* monoclinic Ba₂SiO₂S₂ in No. 11: r2SCAN calculated band gap 3.65 eV
* TiMnO4 in P21/c, neutral O vacancy (next to 2 Mn and 1 Ti), 36-atom cell, from the pure elements: vdW-DF-C09 (remark: doubtful: it includes the strain energy of another functional's geometry) formation energy 3.48 eV
* Cd4HgS4Se in Cm, (010) surface, 4.2 Å film: HSE06 calculated band gap 2.76 eV
* cubic InCoRhSc (110) surface in No. 216, 6.6 Å thin film: PBEsol (remark: doubtful) density of states within about 0.2 eV of the Fermi level 0.636 states/eV per atom
* orthorhombic SrSnO₃ (strontium tin oxide) in No. 74, Ir atom occupying a Sr lattice site, substituted fraction x = 1/8: r²SCAN+rVV10 (remark: doubtful: it includes the strain energy of another functional's geometry) substitution energy 10.60 eV
* orthorhombic KO (dipotassium peroxide) in No. 64, (110)-oriented surface, 7.2 Å thin film: r²SCAN+D3(BJ)-ATM electron affinity 0.59 eV
* orthorhombic Rh₂Sb (100) surface in No. 62, 8.5 Å thin film: r²SCAN+D3(BJ)-ATM work function 4.37 eV
* rhombohedral Ag₄GeSb₃Te₈ in No. 166, Se atom occupying a Te lattice site (next to 3 Ag and 3 Sb), 12.5% Se-doped: r2SCAN density of states within about 0.4 eV of the Fermi level 0.257 states/eV per atom